Simulation summary

Compound; Space group; System; Functional; Remark; Surface energy [J/m2]
LaTiSi₂(110) surface; No. 31; 10.1 Å slab; PET-OMat-S (machine-learned potential); -; 0.92
C40 VSi2; P6422; (0001) surface, 6.3 Å film; DFT (PBEsol); -; 2.40
InGaAlP₃(112̄0) surface; No. 156; 4.0 Å slab; DFT (PBE); -; 0.54
MoCo₂B₄(001) surface; No. 71; 12.4 Å slab; DFT (PBE); -; 2.33
TaInS₂(112̄0) surface; No. 187; 10.0 Å slab; DFT (PBEsol); doubtful: it includes the strain energy of another functional's geometry; 1.22
ScNbSi₂(100) surface; No. 31; 7.4 Å slab; DFT (LDA); doubtful: it includes the strain energy of another functional's geometry; 2.19
rock-salt strontium monotelluride(110) surface; -; 4.7 Å slab; DFT (PBEsol); -; 0.54
CoCu₂(001) surface; No. 139; 11.0 Å slab; DFT (PBE); doubtful: it includes the strain energy of another functional's geometry; 1.55
WNi; P4/mmm; (110) surface, 11.3 Å film; PW91; -; 2.91
wurtzite ZnO; P63mc; (10-10) surface, 8.5 Å film; DFT (PBE); -; 0.83
Mo₂C (molybdenum hemicarbide); No. 164; (112̄0) face, 6.1 Å slab; PET-MAD-S 1.6 (machine-learned potential); -; 3.02
RuCuAl₄(112̄0) surface; No. 166; 8.2 Å slab; DFT (PBEsol); -; 1.51
GeP3; R-3m; (10-11) surface, 10.3 Å film; DFT (PBEsol); -; 0.57
Co₂Pd(110) surface; No. 139; 5.5 Å slab; PET-OMat-S (machine-learned potential); -; 1.95
ZrSi2-type hafnium disilicide(001) surface; -; 9.1 Å slab; vdW-DF; doubtful: it includes the strain energy of another functional's geometry; 1.31
rhombohedral perovskite lanthanum cobaltate(112̄0) surface; -; 5.4 Å slab; DFT (PBEsol); -; 1.15
AgCu₂Al₃(100) surface; No. 5; 6.8 Å slab; EAM (force field); -; 1.16
MgCdZn₃Se₅(100) surface; No. 44; 8.2 Å slab; BLYP; doubtful: it includes the strain energy of another functional's geometry; 0.29
Fe2NiNO; I4mm; (110) surface, 4.0 Å film; DFT (LDA); doubtful: it includes the strain energy of another functional's geometry; 1.38
MgSiO3; R3c; (11-20) surface, 7.3 Å film; DFT (PBEsol); doubtful: it includes the strain energy of another functional's geometry; 1.54
CrSi₂ (chromium disilicide); No. 139; (110) face, 8.7 Å slab; SevenNet-0 (machine-learned potential); -; 1.60
Hf₂PtCu(110) surface; No. 123; 9.4 Å slab; DFT (PBEsol); doubtful: it includes the strain energy of another functional's geometry; 1.84
cubic Ag2O; Pn-3m; (111) surface, 5.4 Å film; PBE+D4; doubtful: it includes the strain energy of another functional's geometry; 0.74
Ti₂Ga(101̄0) surface; No. 194; 15.5 Å slab; PET-OMat-S (machine-learned potential); -; 1.98